First-principles data

Task: estimate the transition-state theory on RPBE//r2SCAN+rVV10 result for the etch step Br2(g) → Br (on 1 Al) + Br (on 1 O) (Br2 breaking its Br-Br bond) on Al₂O₃(0001) (α phase, clean surface) (1.37 nm² cell) (remark: not checked against measurements).
Answer: common logarithm of the rate in s⁻¹ per empty site for crossing the barrier from the gas at 1 Torr and 600 °C -0.3, log10 of the rate constant in s⁻¹ for reaction from the adsorbed state at 25 °C 1.9, log10 of the rate constant in s⁻¹ for reaction from the adsorbed state at 250 °C 6.4 and log10 of the rate constant in s⁻¹ for reaction from the adsorbed state at 600 °C 8.8

Q: What does PBEsol give for SrPd₂Bi₂ [P4/nmm] (r2SCAN structure) (remark: without dispersion, so weakly bound layers or chains may lie too far apart)?
A: The resistivity–mean free path product for transport along a, constant-λ approximation is 15.3 ×10⁻¹⁶ Ω m², the product of bulk resistivity and electron mean free path for current along c, with constant mean free path is 39.5 ×10⁻¹⁶ Ω m² and the ρ·λ (constant-MFP model, with ρ taken as 3/Tr σ) is 19.2 ×10⁻¹⁶ Ω m².

Task: estimate the r2SCAN+rVV10 result for yttrium substituted for hafnium and complexed with one oxygen vacancy at the head-to-tail 90° (011) domain boundary in orthorhombic Hf₀.₅Zr₀.₅O₂ (space group Pca21) (a twin that exchanges b and c, by the operation (a,c,b), cations ordered in planes that alternate along a, charge +1, defect at (0, 0, 0) and (0.25, -0.25, -0.25) of the non-polar parent's cell, 3-fold O site, one defect per 75 Å² of wall, wall moving with oxygen staying in its cation tetrahedron) (remark: not checked against measurements; the periodic cell distorts the wall's potential step; the wall slides freely from some places; only estimated from the clean wall's barrier; uncorrected for its images' field, which can attract the wall).
Answer: overall migration barrier of the domain wall past the defect in the easier direction 0.702 eV and ΔE_barrier for the DW to pass the defect, overall, harder direction 0.702 eV

Q: What does optB88-vdW//rev-vdW-DF2 give for CH₂C* dissociation to CHC* + H* over the hexagonal MoSi₂(101̄1) surface with Si termination (remark: the same calculation in rev-vdW-DF2 missed its lab check)?
A: The activation energy from the adsorbed reactant is 1.47 eV.

Task: estimate the ωB97X-D3(BJ) result for the reactant complex of the gas-phase ligand exchange Mo(CH2CHCH2)Cp(CO)2 + Zn(C2H5)2 → Mo(C2H5)Cp(CO)2 + Zn(CH2CHCH2)(C2H5) (singlet).
Answer: molar entropy at 298 K and 1 bar referenced to the isolated reactants -193.7 J/(mol K), Mo–Zn bond length (additional bond between the reactants) 2.62 angstrom, Mayer bond order of the additional Mo–Zn bond between the two reactants 0.38 and Hirshfeld fragment charge (first reactant) 0.03 e

Task: estimate the r2SCAN result for an O atom (bonded to 2 In and 2 Zn; 2.79 Å from the defect) at an O vacancy (charge +2; the missing O was bonded to 1 Ga and 3 Zn; nearest metals Ga at 2.1 Å, Zn at 2.2 Å, Zn at 2.3 Å, Zn at 2.7 Å and Zn at 3.2 Å) in amorphous In-Ga-Zn-O (In:Ga:Zn = 2:1:2) (remark: not checked against measurements; a learned potential made the glass; includes a lasting rearrangement of the glass; without the cell's charged background, about 0.2 eV higher per unit of positive charge; with the core hole its sign may differ).
Answer: initial-state contribution to the O 1s binding energy shift from the average over O atoms in the defect-free film 0.56 eV and change in the atom's initial-state O 1s binding energy on introducing the defect 0.30 eV

Q: What does HSE06 give for the Al_Hf–V_O center in monoclinic hafnium oxide (charge +2, spin 1/2, on the O site with 3 Hf at a mean 2.08 Å, about C1 symmetry, nucleus: O with 1 Al at 1.85 Å and 2 Hf at 2.08 to 2.18 Å, 2.39 Å from the atom with the most spin)?
A: The site-projected net spin of p character (PAW sphere) is 0.100 electrons.

Q: What does r2SCAN+rVV10 give for Pt(111) under 3% of biaxial compression (remark: the program warned about an electronic state)?
A: The E_vac − EF is 5.86 eV.